Simulation summary

## Fm-3m Au(100) on Pmn21 Te2SO7(010)
r2SCAN+rVV10 with HSE06 band edges results
remark: this method failed a lab check: a barrier's change between two metals on one substrate
electron barrier: 0.499 eV
hole barrier: 4.33 eV

## Fm-3m Pd(100) on I-4 ZnIn2Te4(001), fit 2
r2SCAN+rVV10 with HSE06 band edges results
remark: this method failed a lab check: a barrier's change between two metals on one substrate
electron barrier: 0.948 eV
hole barrier: 0.499 eV